Calculations on RuSnPb in Ima2 with SevenNet-l3i5 (machine-learned potential) yield a v_t (polycrystal) of 1.388 km/s and an elastic-constant Debye temperature T_D of 168.0 K.

Calculations on Y2Ag2Mg2Ga in Cm, No. 8 with HSE06 yield a calculated E_g of 0.00 eV.

With r2SCAN, we obtain for the YCoGa(10-10) surface in P-62m, No. 189 (film 17.9 angstroms in thickness) a workfunction of 3.03 eV.

Calculations on a neutral Zr vacancy in Zr2ZnGa3 in R-3m (24-atom cell) with BEEF-vdW yield a DOS within ~0.4 eV of E_F of 0.452 states/eV per atom.

Calculations on a sheet of CaFAt in P4/nmm (2 layers) with PET-MAD-S 1.6+D3(BJ) (machine-learned potential) yield an energy of cleavage of 0.23 J m⁻².

With optB88-vdW, we obtain for As substituting for S (site 1 of 6) in TaMoS3Te in Pm (1 in 12) (remark: doubtful: it includes the strain energy of another functional's geometry) a substitution energy E_sub of 1.88 eV.

Calculations on a neutral Mn-on-Ti antisite (Mn_Ti) in Ba3Ti2MnO9 in P-3m1, No. 164 (45 atoms/cell) with r2SCAN+rVV10 (remark: doubtful: the cells may differ in a second way, such as a distortion that only some of them made, so their differences needn't come from the stated change) yield a calculated max. energy gap near E_F of 1.569 eV and a calculated occupied-unoccupied gap of 1.569 eV.

With PET-MAD-S 1.6 (machine-learned potential), we obtain for CdHg3ZnSe5 in Imm2 a volume of 28.1 Å³/atom.

With PBEsol, we obtain for Rb2Mg3GeP4 in C222, No. 21 a calculated max. energy gap near E_F of 0.858 eV and a calculated occupied-unoccupied gap of 0.858 eV.

With HSE06, we obtain for the (001) surface of ScAgSe2 in P212121 (19.6 Å film) a valence band maximum below the vacuum level of 6.30 eV.

With r2SCAN, we obtain for Zn on the Bi site (Zn_Bi) in Sr2Bi2O5 in P21/c, No. 14 (1 out of 8) a cell length a of 7.254 Å, a lattice parameter b of 7.060 Å, a unit-cell edge length c of 6.066 Å, a mean dopant–neighbour distance over the 4 closest atoms of 1.989 Å and a change in average atomic volume of -1.470 %.

Calculations on YSc5Ni2Zn4 in C2/m, No. 12 with HSE06 yield a volume of 18.4 Å³/atom.

With r2SCAN, we obtain for a neutral vacancy on the Se sublattice (V_Se) (site 4 of 4) in MgZn4Se4Te in Cm, No. 8 (30 atoms/cell) a mean outward displacement of first-shell atoms from the defect site of -0.185 Å and a max. displacement of host atoms of 0.808 Å.

Calculations on the (10-10) surface of TiRhAs in P-62m (11.1 Å film) with r2SCAN yield a DOS within ~0.2 eV of E_F of 0.804 states/eV per atom.

Calculations on the (10-10) surface of MgVN2 in R-3m (4.2 Å film) with r2SCAN yield a surface energy σ of 3.13 J m⁻².

Calculations on ferroelectric alpha-K2ZnBr4 with r2SCAN yield a cell length a of 7.285 Å, a lattice parameter b of 7.539 Å and a unit-cell edge length c of 9.015 Å.

Experiment gives PdBiTe (P213) a band gap of 0 eV (cobaltite type, a metal, no gap). Calculations on PdBiTe in P213, No. 198 with HSE06 yield a calculated E_g of 0.00 eV.

With PBEsol, we obtain for TiTaC2 in P4mm a DOS within ~0.4 eV of E_F of 0.284 states/eV per atom.

Calculations on a neutral vacancy on the Ga sublattice (V_Ga) (next to 3 As and 1 Te) in Ga5As3Te3 in Pmm2, No. 25 (66 atoms/cell) with r2SCAN yield a mean outward displacement of first-shell atoms from the defect site of -0.272 Å and a max. displacement of host atoms of 0.609 Å.

Calculations on a neutral vacancy on the Al sublattice (V_Al) (site 1 of 5) in In2Al5P2As5 in Cm, No. 8 (42 atoms/cell) with r2SCAN yield a mean outward displacement of first-shell atoms from the defect site of -0.146 Å and a max. displacement of host atoms of 0.351 Å.

Calculations on the AgH3NBr(010) surface in P21/m, No. 11 (film 8.9 angstroms in thickness) with HSE06 yield an electron affinity of 2.30 eV.

Calculations on La on the Ca site (La_Ca) in CaC6 in P63/mmc, No. 194 (1 out of 8) with r2SCAN+SOC (remark: doubtful) yield a substitution energy E_sub of -0.38 eV.

With HSE06, we obtain for Fe on the Ni site (Fe_Ni) (next to 3 B and 10 Ni) in Ni3B in P1, No. 1 (1 out of 24) (remark: doubtful: it includes the strain energy of another functional's geometry) a substitution energy E_sub of -1.65 eV.

Calculations on the LaRuSn(001) surface in C2/m, No. 12 (film 19.9 angstroms in thickness) with BLYP yield a DOS within ~0.2 eV of E_F of 0.488 states/eV per atom.